Computed values

rock-salt tin antimonide (Fm-3m), (110) face, 8.6 Å thick; PBE; D(E) averaged from about 0.2 eV below to about 0.2 eV above EF 0.586 states/eV per atom
BaSi₂ (barium silicide) (P6/mmm), (11-20) face, 6.1 Å thick; LDA; D(E) averaged from about 0.2 eV below to about 0.2 eV above EF 0.479 states/eV per atom